First-principles data

Within r2SCAN+rVV10, the etch step *NbOF2 + *F → NbOF3(g) (the Nb is an adatom, and takes F from the terrace) on Nb(110) with 3.3 F per nm² on its terrace (1.23 nm² cell) (remark: its electronic state is in doubt) is found to have an interatomic Nb-F distance in the activated complex (bond made by the reaction) of 2.16 Å, a Nb–F distance at the saddle point, shorter of two bonds broken by the reaction of 2.79 Å, a Nb-F interatomic distance at the saddle point, longer of two bonds the reaction breaks of 3.49 Å and a minimum possible magnitude of the TS imaginary frequency of 67 1/cm.